{"formula": "Co₂CuGe₂", "sg": "P3m1", "case": "(0001) surface", "xc": "r²SCAN", "surface energy γ [J/m2]": 1.31}
{"formula": "MgZr4O9", "sg": "C2/m", "xc": "r²SCAN", "net spin moment [μB per atom]": 0.00}